Calculated properties

trigonal V6PN2 (P-31m), P-31m ordering, 67% unlike pairs by MS2 (remark: doubtful: it includes the strain energy of another functional's geometry) => energy relative to the ordered P312 structure -19.94 meV atom⁻¹